DFT results

Q: What does r²SCAN give for Zr3Al3N (Fd-3m)?
A: The phonon mean free path at 50% cumulative lattice thermal conductivity at 300 K (BTE, r2SCAN) is 69.4 nm and the four-phonon contribution to the total scattering rate of heat-carrying phonons at 300 K (BTE, r2SCAN) is 3.0 %.

Q: What does r2SCAN+rVV10 give for Er2CTe (P63/mmc)?
A: The phonon mean free path at 50% cumulative lattice thermal conductivity at 300 K (BTE, r2SCAN) is 20.6 nm, the four-phonon contribution to the total scattering rate of heat-carrying phonons at 300 K (BTE, r2SCAN) is 11.9 % and the relative increase in κph at T = 300 K with all elements monoisotopic (r²SCAN including dispersion forces) is 6.16 %.

Q: What does r²SCAN give for perovskite holmium chromite?
A: The phonon mean free path at 50% cumulative lattice thermal conductivity at 300 K (BTE, r2SCAN) is 87.1 nm and the four-phonon contribution to the total scattering rate of heat-carrying phonons at 300 K (BTE, r2SCAN) is 9.2 %.

Task: estimate the r²SCAN result for radium manganese arsenide (RaMn2As2) (I4/mmm).
Answer: phonon mean free path at 50% cumulative lattice thermal conductivity at 300 K (BTE, r2SCAN) 23.4 nm and four-phonon contribution to the total scattering rate of heat-carrying phonons at 300 K (BTE, r2SCAN) 12.0 %